{"compound": "InSbF6", "space_group": "C2/m", "system": "uniaxially strained by +1.5% along [100]", "method": "r²SCAN", "remark": "doubtful", "hole eff. mass (directional harmonic avg.) [mₑ]": 1.284}
{"compound": "Li2HgSnSSe3", "space_group": "Cm", "method": "GGA-PBEsol", "hole eff. mass (directional harmonic avg.) [mₑ]": 0.374}
{"compound": "Sc3GaAl2N6", "space_group": "Cm", "method": "GGA-PBEsol", "hole eff. mass (directional harmonic avg.) [mₑ]": 0.568}
{"compound": "C4Si", "space_group": "R3m", "system": "uniaxially strained by +1.2% along [0001]", "method": "GFN1-xTB (tight binding)", "hole eff. mass (directional harmonic avg.) [mₑ]": 0.932}